Ag2 Ge1 Sb1 Te4 in No. 10 | r2SCAN+rVV10 | average QTAIM atomic volume of Ag: 20.2 Å3 | average QTAIM atomic volume of Ge: 19.9 Å3 | average QTAIM atomic volume of Sb: 24.5 Å3 | average QTAIM atomic volume of Te: 31.4 Å3
Al1 C2 S1 Ta4 in No. 187 | DFT-r2SCAN | average QTAIM atomic volume of Ta: 13.6 Å3 | average QTAIM atomic volume of Al: 17.5 Å3 | average QTAIM atomic volume of C: 11.1 Å3 | average QTAIM atomic volume of S: 17.6 Å3